Relaxed structures from a DFT study of O on Sb's site at the Sb core of the 30° Shockley partial in GaSb (F-43m)

They can include metastable forms and reference structures, such as a clean host or a free molecule. Learned potentials proposed many of the starting structures, and made any amorphous part.

The defect in the dipole's cell (Ga288OSb287, charge -1), relaxed in r2SCAN:
576
Lattice="23.1983 -21.2788 1.0439 21.9976 21.2788 -0.9209 0 0 17.3492" pbc="T T T"
Sb 13.528 10.185 -0.39
Ga 16.049 11.058 -0.251
Ga 31.077 11.105 -0.324
Sb 18.591 6.626 -0.2
Sb 26.131 6.632 -0.167
Ga 21.105 7.506 -0.167
Ga 28.625 7.523 -0.227
Sb 21.085 10.163 -0.18
Sb 28.597 10.179 -0.232
Ga 23.593 11.05 -0.176
Sb 16.075 13.722 -0.222
Ga 26.103 14.6 -0.175
Ga 18.645 3.97 -0.133
Ga 26.197 3.977 -0.109
Sb 23.602 13.705 -0.138
Ga 18.598 14.599 -0.148
Sb 26.13 17.249 -0.093
Sb 18.664 17.257 -0.059
Ga 23.812 0.432 0.046
Ga 21.19 18.153 -0.034
Sb 13.819 -0.505 0.106
Ga 14.014 -3.14 0.304
Ga 29.062 -3.098 0.262
Sb 31.693 -7.512 0.435
Ga 11.558 -6.648 0.444
Sb 11.536 -3.995 0.418
Sb 34.227 -3.878 0.432
Ga 34.21 -6.567 0.535
Sb 9.076 -7.536 0.631
Ga 6.61 -3.098 0.776
Ga 36.774 -3.034 0.927
Sb 6.786 -0.448 0.917
Ga 4.311 0.459 0.973
Sb 44.614 -0.459 1.17
Ga 42.136 0.445 1.242
Sb 4.618 3.098 1.303
Sb 36.937 -0.387 1.404
Ga 7.208 3.884 1.389
Sb 7.216 6.577 1.477
Ga 37.317 4.067 1.617
Sb 37.352 6.708 1.651
Ga 9.729 7.485 1.696
Sb 34.832 3.226 1.821
Ga 32.36 7.584 1.791
Sb 32.338 10.226 1.815
Ga 12.258 11.091 1.753
Sb 12.369 3.061 1.855
Sb 14.817 6.641 1.869
Sb 29.887 6.647 1.931
Sb 17.315 10.179 1.933
Ga 27.341 11.049 1.947
Ga 14.863 3.982 1.966
Ga 29.945 3.989 2
Sb 22.367 6.621 2.011
Ga 17.331 7.52 1.958
Ga 24.87 7.506 2.002
Sb 24.842 10.16 1.99
Ga 19.83 11.057 1.987
Sb 19.847 13.715 2.025
Sb 27.334 13.699 1.98
Ga 22.359 14.602 2.041
Sb 10.204 -0.521 2.059
Sb 32.518 -0.433 2.129
Sb 19.922 3.088 2.06
Sb 27.46 3.092 2.062
Ga 22.429 3.966 2.072
Sb 22.41 17.258 2.13
Ga 24.92 18.158 2.102
Sb 25.12 -0.456 2.204
Sb 17.524 -0.449 2.234
Ga 20.031 0.436 2.211
Ga 27.614 0.436 2.164
Ga 22.783 -17.274 2.346
Ga 12.624 0.435 2.266
Sb 20.274 -18.167 2.38
Sb 22.842 -14.617 2.429
Ga 25.358 -13.74 2.441
Sb 20.326 -7.522 2.447
Ga 22.828 -6.643 2.436
Sb 22.763 -3.988 2.362
Ga 17.732 -3.096 2.379
Ga 25.267 -3.11 2.369
Ga 17.85 -13.702 2.49
Sb 17.851 -11.052 2.512
Sb 25.375 -11.079 2.473
Ga 20.352 -10.176 2.469
Ga 27.894 -10.206 2.522
Sb 27.881 -7.542 2.493
Ga 15.302 -6.651 2.522
Sb 15.257 -4.003 2.471
Sb 30.351 -3.982 2.475
Ga 32.861 -3.053 2.528
Ga 12.829 -10.148 2.628
Sb 12.796 -7.49 2.631
Ga 30.394 -6.644 2.575
Ga 10.285 -3.12 2.59
Sb 32.946 -11.11 2.689
Sb 35.478 -7.505 2.739
Ga 34.81 0.711 2.657
Ga 7.828 -6.693 2.829
Sb 7.835 -4.056 2.882
Ga 38.011 -6.654 2.98
Sb 38.067 -3.991 3.068
Ga 40.617 -3.125 3.163
Sb 3.111 -0.454 3.175
Ga 8.017 0.443 3.163
Ga 0.624 0.446 3.262
Sb 40.893 -0.468 3.394
Ga 38.427 0.402 3.5
Sb 8.415 3.056 3.62
Sb 38.541 3.097 3.729
Ga 36.104 7.593 3.831
Ga 10.987 3.872 3.945
Sb 10.995 6.566 3.905
Ga 33.626 4.18 3.98
Sb 33.588 6.789 3.972
Ga 13.511 7.499 4.01
Sb 13.518 10.179 3.953
Ga 31.092 11.063 4.015
Sb 18.598 6.63 4.142
Ga 28.631 7.522 4.107
Sb 28.596 10.172 4.104
Ga 16.04 11.062 4.089
Sb 16.062 13.729 4.121
Sb 16.15 3.09 4.166
Sb 31.207 3.098 4.153
Ga 18.66 3.973 4.217
Ga 26.196 3.969 4.225
Sb 26.136 6.625 4.167
Ga 21.108 7.508 4.175
Sb 21.086 10.165 4.158
Ga 23.593 11.049 4.163
Sb 23.601 13.705 4.2
Ga 18.587 14.6 4.197
Ga 26.104 14.593 4.168
Sb 26.144 17.249 4.247
Ga 31.272 0.414 4.307
Sb 23.703 3.083 4.251
Sb 18.642 17.259 4.294
Ga 21.164 18.154 4.313
Sb 21.355 -0.452 4.37
Sb 28.801 -0.455 4.388
Ga 16.268 0.441 4.41
Ga 23.85 0.43 4.358
Sb 24.022 -18.167 4.506
Ga 26.551 -17.277 4.519
Sb 19.006 -3.987 4.544
Ga 21.498 -3.103 4.519
Sb 13.769 -0.47 4.517
Ga 19.029 -17.27 4.566
Sb 19.087 -14.611 4.639
Sb 26.611 -14.619 4.613
Ga 21.59 -13.727 4.605
Sb 21.601 -11.069 4.635
Ga 24.11 -10.191 4.636
Sb 24.089 -7.533 4.615
Ga 26.601 -6.66 4.645
Ga 19.068 -6.641 4.614
Sb 26.541 -4.002 4.562
Ga 13.987 -3.117 4.629
Ga 29.047 -3.102 4.605
Ga 29.146 -13.764 4.675
Sb 29.169 -11.089 4.701
Ga 16.602 -10.175 4.691
Sb 16.574 -7.529 4.674
Sb 14.102 -11.046 4.764
Ga 31.687 -10.186 4.828
Sb 31.699 -7.506 4.77
Ga 11.534 -6.613 4.822
Sb 11.489 -3.944 4.813
Sb 34.247 -3.878 4.766
Ga 34.22 -6.566 4.868
Sb 9.072 -7.57 4.972
Ga 6.653 -3.156 5.103
Ga 36.819 -3.076 5.243
Ga 34.9 0.708 5.172
Sb 6.835 -0.494 5.314
Ga 4.369 0.45 5.362
Sb 44.535 -0.456 5.537
Ga 42.053 0.448 5.622
Sb 4.591 3.108 5.65
Sb 37.186 -0.455 5.687
Ga 7.128 3.998 5.747
Sb 7.19 6.653 5.834
Ga 37.344 4.08 5.912
Sb 37.357 6.722 5.982
Ga 9.727 7.497 6.033
Sb 34.875 3.209 6.071
Ga 12.257 11.1 6.093
Sb 12.318 3.025 6.2
Sb 14.797 6.617 6.208
Ga 32.351 7.58 6.178
Sb 32.338 10.215 6.178
Ga 14.84 3.95 6.297
Ga 29.933 3.987 6.3
Sb 22.375 6.623 6.349
Sb 29.877 6.642 6.272
Ga 17.317 7.506 6.293
Ga 24.875 7.503 6.336
Sb 17.307 10.168 6.268
Sb 24.84 10.155 6.328
Ga 19.825 11.046 6.324
Ga 27.338 11.035 6.287
Sb 27.325 13.682 6.324
Sb 32.744 -0.374 6.409
Sb 19.943 3.089 6.401
Sb 27.449 3.087 6.403
Ga 22.442 3.969 6.413
Sb 19.843 13.704 6.359
Ga 22.354 14.593 6.378
Ga 24.912 18.152 6.437
Sb 17.629 -0.455 6.542
Ga 20.109 0.438 6.528
Ga 27.557 0.432 6.544
Sb 22.406 17.25 6.46
Sb 25.076 -0.464 6.567
Sb 20.257 -18.164 6.721
Ga 22.77 -17.271 6.688
Sb 22.761 -3.992 6.704
Ga 17.746 -3.107 6.704
Ga 25.263 -3.116 6.711
Ga 12.554 0.414 6.741
Sb 22.837 -14.613 6.768
Ga 17.859 -13.702 6.824
Ga 25.351 -13.728 6.783
Sb 25.375 -11.069 6.81
Ga 20.353 -10.176 6.809
Sb 20.322 -7.523 6.79
Sb 27.891 -7.531 6.828
Ga 15.314 -6.66 6.846
Ga 22.825 -6.648 6.777
Sb 15.266 -4.009 6.778
Sb 30.374 -3.959 6.807
Ga 32.89 -3.013 6.849
Sb 17.853 -11.054 6.853
Ga 12.844 -10.204 6.948
Ga 27.897 -10.197 6.86
Sb 12.828 -7.565 6.932
Ga 30.408 -6.627 6.91
Sb 32.946 -11.101 7.027
Sb 35.474 -7.498 7.082
Ga 10.298 -3.248 7.106
Ga 7.82 -6.725 7.166
Ga 38.005 -6.646 7.333
Sb 7.815 -4.091 7.252
Sb 38.048 -3.981 7.437
Ga 40.593 -3.109 7.517
Sb 3.075 -0.457 7.498
Ga 7.915 0.479 7.543
Ga 0.613 0.452 7.575
Sb 10.273 -0.661 7.723
Sb 40.786 -0.444 7.794
Ga 38.294 0.493 7.938
Sb 8.388 3.086 7.923
Sb 38.515 3.156 8.08
Sb 10.985 6.574 8.243
Ga 36.104 7.586 8.178
Ga 10.975 3.885 8.291
Ga 33.639 4.017 8.295
Sb 33.622 6.676 8.303
Ga 13.506 7.498 8.346
Sb 13.516 10.178 8.289
Ga 28.621 7.507 8.45
Sb 28.591 10.157 8.444
Ga 16.042 11.053 8.426
Ga 31.074 11.068 8.355
Sb 16.162 3.084 8.497
Sb 31.172 3.125 8.481
Ga 18.663 3.981 8.547
Sb 18.602 6.635 8.477
Sb 26.127 6.622 8.509
Ga 21.112 7.51 8.511
Sb 21.085 10.165 8.497
Ga 23.591 11.046 8.502
Sb 16.071 13.718 8.455
Sb 23.593 13.701 8.54
Ga 18.595 14.597 8.531
Ga 26.093 14.588 8.506
Ga 31.396 0.479 8.552
Sb 23.702 3.08 8.596
Ga 26.195 3.97 8.567
Sb 26.119 17.239 8.586
Sb 18.658 17.256 8.619
Sb 21.323 -0.454 8.742
Sb 28.9 -0.447 8.685
Ga 16.445 0.444 8.718
Ga 23.814 0.426 8.723
Ga 21.182 18.153 8.65
Sb 24.009 -18.165 8.846
Sb 14.004 -0.486 8.8
Ga 19.03 -17.267 8.917
Ga 26.53 -17.271 8.866
Sb 18.999 -3.989 8.885
Sb 26.552 -3.998 8.901
Ga 21.492 -3.106 8.859
Ga 29.06 -3.098 8.937
Sb 19.085 -14.608 8.983
Sb 26.603 -14.613 8.953
Ga 21.592 -13.729 8.95
Ga 29.127 -13.736 9.04
Sb 21.606 -11.069 8.975
Ga 16.592 -10.182 9.03
Ga 24.116 -10.191 8.981
Sb 16.562 -7.532 9.016
Sb 24.096 -7.532 8.954
Ga 26.612 -6.661 8.986
Ga 19.057 -6.643 8.957
Ga 14.03 -3.146 8.955
Sb 29.16 -11.072 9.053
Sb 14.086 -11.04 9.127
Sb 31.693 -7.507 9.112
Sb 11.62 -4.207 9.147
Sb 34.227 -3.875 9.108
Ga 31.685 -10.187 9.17
Ga 11.606 -6.815 9.155
Ga 34.211 -6.564 9.211
Sb 9.079 -7.584 9.307
Ga 6.609 -3.141 9.441
Ga 36.776 -3.032 9.602
Sb 6.649 -0.472 9.637
Ga 4.217 0.459 9.73
Sb 44.608 -0.461 9.879
Ga 42.132 0.444 9.933
Sb 4.57 3.104 9.988
Sb 36.94 -0.384 10.076
Ga 7.121 3.968 10.09
Sb 7.184 6.629 10.176
Ga 37.319 4.068 10.294
Sb 37.351 6.71 10.33
Ga 9.719 7.481 10.381
Ga 12.254 11.089 10.432
Sb 12.348 3.032 10.521
Sb 34.833 3.227 10.497
Sb 14.806 6.628 10.539
Ga 32.359 7.58 10.473
Sb 32.338 10.221 10.502
Sb 10.333 -0.663 10.643
Ga 14.849 3.966 10.622
Sb 29.886 6.644 10.61
Ga 17.323 7.512 10.63
Sb 17.31 10.173 10.609
Ga 27.341 11.044 10.621
Sb 19.929 3.087 10.741
Sb 27.46 3.09 10.739
Ga 29.945 3.986 10.678
Sb 22.369 6.622 10.689
Ga 24.872 7.505 10.679
Sb 24.842 10.158 10.667
Ga 19.826 11.053 10.664
Sb 19.844 13.711 10.703
Sb 27.336 13.691 10.654
Ga 22.357 14.598 10.723
Sb 32.516 -0.433 10.803
Ga 27.612 0.435 10.841
Ga 22.433 3.968 10.751
Sb 22.409 17.254 10.808
Ga 24.919 18.155 10.787
Sb 25.119 -0.458 10.884
Ga 12.71 0.414 10.909
Ga 20.07 0.437 10.913
Ga 22.782 -17.274 11.039
Sb 22.764 -3.99 11.04
Ga 25.268 -3.112 11.046
Sb 17.578 -0.453 10.958
Sb 20.272 -18.167 11.063
Sb 22.842 -14.617 11.113
Ga 25.359 -13.741 11.136
Ga 20.352 -10.177 11.146
Sb 20.326 -7.523 11.125
Ga 22.829 -6.645 11.113
Sb 15.277 -4.013 11.125
Ga 17.751 -3.103 11.053
Ga 17.851 -13.704 11.167
Sb 17.851 -11.054 11.191
Sb 25.375 -11.08 11.157
Ga 27.896 -10.215 11.223
Sb 27.881 -7.548 11.18
Ga 15.31 -6.661 11.195
Sb 30.349 -3.982 11.151
Ga 10.333 -3.244 11.242
Ga 32.859 -3.053 11.203
Ga 12.84 -10.184 11.335
Ga 30.392 -6.644 11.253
Ga 34.809 0.711 11.329
Sb 32.943 -11.112 11.368
Sb 12.819 -7.537 11.367
Sb 35.476 -7.507 11.416
Ga 7.829 -6.704 11.488
Sb 7.845 -4.074 11.552
Ga 38.008 -6.656 11.658
Sb 38.064 -3.992 11.745
Ga 8.068 0.358 11.749
Ga 40.614 -3.127 11.843
Sb 3.113 -0.467 11.935
Ga 0.63 0.441 11.981
Sb 40.887 -0.471 12.079
Ga 38.422 0.401 12.179
Sb 8.43 2.996 12.213
Sb 38.541 3.095 12.407
Ga 36.108 7.584 12.52
Ga 10.971 3.837 12.624
Sb 10.991 6.539 12.578
Sb 13.514 10.163 12.628
Ga 33.626 4.18 12.658
Sb 33.589 6.788 12.652
Ga 13.502 7.478 12.684
Ga 31.093 11.087 12.696
Sb 16.128 3.078 12.834
Sb 31.208 3.097 12.83
Sb 18.591 6.622 12.815
Sb 26.141 6.632 12.844
Ga 28.634 7.532 12.785
Sb 21.087 10.163 12.833
Sb 28.602 10.186 12.782
Ga 16.034 11.051 12.766
Ga 23.595 11.052 12.84
Sb 16.059 13.721 12.798
Ga 26.118 14.605 12.843
Sb 23.707 3.087 12.929
Ga 18.646 3.966 12.89
Ga 26.199 3.975 12.903
Ga 21.104 7.506 12.85
Sb 23.614 13.708 12.876
Ga 18.584 14.593 12.875
Sb 26.176 17.254 12.913
Ga 23.86 0.434 13.046
Ga 31.272 0.414 12.982
Sb 18.642 17.253 12.97
Ga 21.164 18.148 12.992
Sb 21.369 -0.45 13.071
Sb 28.801 -0.455 13.064
Ga 16.242 0.437 13.101
Sb 24.028 -18.172 13.199
Ga 19.028 -17.27 13.248
Ga 26.565 -17.294 13.236
Sb 19.008 -3.988 13.227
Sb 26.541 -4.001 13.241
Ga 21.5 -3.103 13.199
Sb 13.725 -0.487 13.205
Sb 19.086 -14.611 13.318
Sb 26.615 -14.633 13.309
Ga 21.589 -13.727 13.287
Sb 21.6 -11.069 13.314
Ga 24.109 -10.191 13.318
Sb 24.088 -7.533 13.293
Ga 26.6 -6.659 13.326
Ga 19.07 -6.641 13.294
Ga 14.007 -3.121 13.268
Ga 29.046 -3.102 13.282
Ga 29.156 -13.8 13.417
Sb 29.173 -11.115 13.407
Ga 16.602 -10.171 13.371
Sb 16.576 -7.523 13.357
Sb 31.697 -7.511 13.446
Sb 34.244 -3.881 13.441
Sb 14.109 -11.057 13.469
Ga 31.684 -10.192 13.509
Ga 11.527 -6.58 13.526
Ga 34.217 -6.57 13.544
Sb 11.503 -3.889 13.512
Sb 9.069 -7.538 13.655
Ga 6.66 -3.058 13.726
Ga 34.896 0.705 13.845
Ga 36.815 -3.078 13.918
Ga 4.615 0.369 14.036
Sb 7.158 -0.49 14.097
Sb 44.522 -0.463 14.23
Ga 42.045 0.448 14.308
Sb 4.65 3.046 14.334
Sb 37.18 -0.458 14.363
Ga 7.233 3.797 14.465
Sb 7.237 6.515 14.545
Ga 37.344 4.072 14.59
Sb 34.874 3.205 14.747
Sb 37.361 6.712 14.663
Ga 9.732 7.477 14.708
Ga 12.255 11.091 14.765
Sb 12.213 2.86 14.882
Sb 14.759 6.547 14.878
Sb 29.88 6.65 14.948
Ga 32.353 7.592 14.854
Sb 17.293 10.138 14.941
Sb 32.338 10.231 14.856
Ga 14.761 3.847 14.965
Ga 29.936 3.993 14.976
Sb 22.382 6.634 15.022
Ga 17.285 7.464 14.964
Ga 24.886 7.525 15.01
Sb 24.864 10.184 15.002
Ga 19.813 11.029 14.997
Ga 27.367 11.091 14.961
Sb 19.842 13.692 15.033
Sb 27.384 13.755 14.996
Ga 22.355 14.588 15.05
Sb 32.743 -0.376 15.083
Sb 19.938 3.094 15.074
Sb 27.453 3.091 15.078
Ga 22.442 3.977 15.086
Sb 22.419 17.245 15.131
Ga 24.93 18.151 15.098
Sb 17.594 -0.453 15.231
Sb 25.086 -0.459 15.248
Ga 20.085 0.443 15.212
Ga 27.565 0.436 15.222
Sb 20.259 -18.165 15.401
Ga 22.774 -17.274 15.372
Sb 22.836 -14.616 15.448
Sb 22.76 -3.99 15.383
Ga 17.733 -3.105 15.382
Ga 25.262 -3.112 15.388
Ga 12.191 0.134 15.386
Ga 17.857 -13.7 15.5
Ga 25.352 -13.733 15.466
Sb 17.853 -11.05 15.531
Sb 25.376 -11.072 15.489
Ga 20.353 -10.174 15.486
Ga 27.897 -10.2 15.546
Sb 20.323 -7.521 15.469
Sb 27.891 -7.534 15.508
Ga 15.311 -6.64 15.523
Ga 22.825 -6.645 15.454
Sb 15.249 -3.99 15.457
Sb 30.374 -3.961 15.482
Ga 32.888 -3.014 15.524
Ga 12.838 -10.175 15.635
Sb 12.818 -7.525 15.629
Ga 30.407 -6.629 15.585
Sb 32.945 -11.117 15.7
Ga 10.346 -2.761 15.703
Sb 35.471 -7.506 15.755
Ga 7.884 -6.573 15.846
O 10.492 -0.796 15.754
Sb 7.889 -3.897 15.902
Ga 38.001 -6.65 16.006
Sb 38.045 -3.985 16.111
Sb 3.142 -0.464 16.12
Ga 40.591 -3.114 16.19
Ga 0.665 0.448 16.229
Sb 40.771 -0.449 16.469
Ga 38.284 0.489 16.614
Sb 8.608 2.857 16.667
Sb 38.514 3.151 16.756
Ga 9.125 0.117 16.896
Sb 11.023 6.603 16.913
Ga 36.104 7.587 16.851
Ga 11.031 3.936 16.976
Ga 33.64 4.018 16.968
Sb 33.624 6.677 16.975
Ga 13.532 7.511 17.017
Ga 31.4 0.481 17.227
Sb 16.131 3.08 17.169
Sb 31.173 3.126 17.155
Sb 23.703 3.086 17.268
Sb 21.318 -0.451 17.413
Sb 28.906 -0.446 17.361
Ga 16.296 0.437 17.355
Sb 24.037 -18.169 17.516
Ga 26.572 -17.292 17.528
Ga 21.484 -3.103 17.534
Ga 19.026 -17.267 17.589
Sb 26.62 -14.63 17.622
Ga 21.588 -13.727 17.623
Sb 21.605 -11.068 17.649
Sb 24.097 -7.53 17.628
Ga 19.055 -6.638 17.633
Sb 18.989 -3.984 17.563
Sb 26.552 -3.993 17.574
Sb 19.082 -14.608 17.657
Ga 29.155 -13.779 17.703
Sb 29.171 -11.102 17.72
Ga 16.59 -10.172 17.705
Ga 24.113 -10.188 17.652
Sb 16.558 -7.521 17.692
Ga 26.609 -6.653 17.657
Sb 14.087 -11.038 17.797
Ga 31.686 -10.194 17.84
